Task: estimate the hybrid DFT (HSE06) result for LTON (LaTiO2N) in I212121.
Answer: calculated E_g^dir 2.34 eV and theoretical density 6.36 g/cc

Q: What does hybrid DFT (HSE06) give for LiCaP7 in P213?
A: The calculated E_g^dir is 3.37 eV and the theoretical density is 2.02 g/cc.

Q: What does hybrid DFT (HSE06) give for CsBa2InPa2O9 in P4/mmm?
A: The calculated E_g^dir is 4.12 eV.

Q: What does hybrid DFT (HSE06) give for CsErCdTe3 in Cmcm (remark: 4f levels left out)?
A: The calculated E_g^dir is 2.30 eV.